{"compound": "uncovered (110) face of molybdenum", "system": "surface Mo atom (bonded to 10 Mo, and to O and N of the adsorbate; 0.1 Å above the adsorbate-free surface's top heavy atom) beside intact adsorbed Co(CO)3(NO), at a coverage of 0.89/nm²", "method": "PBEsol ΔSCF on r2SCAN+rVV10 geometries", "remark": "its lab check passed, but had no case like this", "Mo 3d5/2 binding energy (referenced to the Fermi level, calibrated to one measured line) [eV]": 227.92, "ΔBE(Mo 3d5/2) vs. the substrate peak [eV]": 0.03}